Computed values

formula, space group, theory, result, measured
Al₃Hf₃N, #227, r2SCAN, density 9.41 g/cm³; energy above competing phases 37 meV/atom; cohesive energy 5.82 eV/atom; states at Fermi level 0.41 per eV per atom, -
GaZnAsS, #160, r2SCAN+rVV10, density 4.78 g/cm³; cohesive energy 3.38 eV/atom, -
LiSbS, #129, HSE06+D3, density 4.18 g/cm³; energy above competing phases 59 meV/atom, -
CrTiSi₄, #3, r2SCAN, density 4.58 g/cm³; energy above competing phases 71 meV/atom; cohesive energy 4.81 eV/atom; states at Fermi level 0.33 per eV per atom, -
Cu₄NiHo, #187, r2SCAN, density 9.43 g/cm³; energy above competing phases -6 meV/atom; states at Fermi level 0.50 per eV per atom, -
TmCo2Ge2, I4/mmm, PBEsol, density 9.61 g/cm³; states at Fermi level 0.56 per eV per atom, -
NiLaGe₂, #63, r2SCAN, density 7.36 g/cm³; energy above competing phases -47 meV/atom; cohesive energy 4.89 eV/atom; states at Fermi level 0.45 per eV per atom, -
PZT 40/60, #35, r2SCAN, density 7.81 g/cm³; energy above competing phases 17 meV/atom; cohesive energy 5.89 eV/atom, -
Sc₃SeS₂, #194, r2SCAN, density 4.15 g/cm³; energy above competing phases 28 meV/atom; cohesive energy 5.44 eV/atom; states at Fermi level 0.63 per eV per atom, -
BiPd₄Li, #12, r2SCAN, density 10.96 g/cm³; energy above competing phases 30 meV/atom; cohesive energy 3.70 eV/atom; states at Fermi level 0.36 per eV per atom, -
Cd₂MgS₃, #44, r2SCAN+rVV10, density 3.96 g/cm³; energy above competing phases 21 meV/atom; cohesive energy 3.35 eV/atom, -
white P, P-1, r2SCAN+rVV10, density 1.97 g/cm³; energy above competing phases 173 meV/atom; cohesive energy 3.38 eV/atom, "density 1.88 g/cm³ (β white, low-temperature phase, actual measurement temperature unclear); P (white, I-43m): cohesive energy 75.18 kcal/mol (atomisation enthalpy at 298 K)"
RuCoSc, #74, r2SCAN, density 7.54 g/cm³; energy above competing phases 31 meV/atom; cohesive energy 5.36 eV/atom; states at Fermi level 0.49 per eV per atom, -
Cu3AsS4, Pmn21, r2SCAN+rVV10, density 4.58 g/cm³; energy above competing phases 25 meV/atom; cohesive energy 3.76 eV/atom, "density 4.45 g/cm³ (enargite, specific gravity)"
enargite-type copper(I) tetrathiophosphate, -, r2SCAN+rVV10, density 4.29 g/cm³; energy above competing phases -69 meV/atom; cohesive energy 3.90 eV/atom, -
PtLa₂CaO₆, #14, r2SCAN, density 7.33 g/cm³; energy above competing phases -32 meV/atom; cohesive energy 6.04 eV/atom, -
Fe₂Sr₂O₅, #46, r2SCAN+U, density 4.98 g/cm³; energy above competing phases -17 meV/atom, -
PdSr, #221, r2SCAN, density 6.34 g/cm³; energy above competing phases 73 meV/atom; cohesive energy 3.48 eV/atom; states at Fermi level 0.30 per eV per atom, -
Ho2Mg, Cmcm, r2SCAN+rVV10, density 7.04 g/cm³; states at Fermi level 0.94 per eV per atom, -
Ba₃P₄, #43, r2SCAN, density 4.18 g/cm³; energy above competing phases -34 meV/atom; cohesive energy 3.98 eV/atom, -
ZnGeBiAs, #24, r2SCAN+rVV10, density 6.64 g/cm³; energy above competing phases 133 meV/atom; cohesive energy 2.82 eV/atom; states at Fermi level 0.02 per eV per atom, -
YSc3S6, P21/m, r2SCAN+rVV10, density 3.43 g/cm³; energy above competing phases 14 meV/atom; cohesive energy 5.80 eV/atom, -
GaHg₂CuSe₄, #121, r2SCAN+rVV10, density 7.05 g/cm³; energy above competing phases 24 meV/atom; cohesive energy 2.81 eV/atom, -
Ga₂Sc₂S, #166, r2SCAN, density 4.30 g/cm³; energy above competing phases 273 meV/atom; cohesive energy 4.29 eV/atom; states at Fermi level 0.61 per eV per atom, -
BaTbCuO₅B, #100, r2SCAN+U, density 6.79 g/cm³; energy above competing phases -11 meV/atom, -
olivine-type magnesium thioaluminate, -, r2SCAN+rVV10, density 2.57 g/cm³; energy above competing phases -28 meV/atom; cohesive energy 4.50 eV/atom, -
sodium indium double tungstate, #13, r2SCAN, density 7.10 g/cm³; energy above competing phases -31 meV/atom; cohesive energy 5.78 eV/atom, "density 7.14 g/cm³ (X-ray density, X-ray diffraction)"
Pt₃MgO₆, #65, r2SCAN+U, density 10.46 g/cm³, -
AlIn₂AsSe₃, #1, r2SCAN+rVV10, density 5.03 g/cm³; energy above competing phases 36 meV/atom; cohesive energy 3.56 eV/atom, -
Zr₂HfN, #71, r2SCAN, density 8.60 g/cm³; energy above competing phases 30 meV/atom; cohesive energy 6.66 eV/atom; states at Fermi level 0.46 per eV per atom, -
Sc3PbB, Pm-3m, r2SCAN+rVV10, density 5.80 g/cm³; energy above competing phases -33 meV/atom; cohesive energy 5.04 eV/atom; states at Fermi level 0.22 per eV per atom, -
HgAg₂SiSe₄, #7, r2SCAN+rVV10, density 6.24 g/cm³; energy above competing phases 14 meV/atom; cohesive energy 3.14 eV/atom, -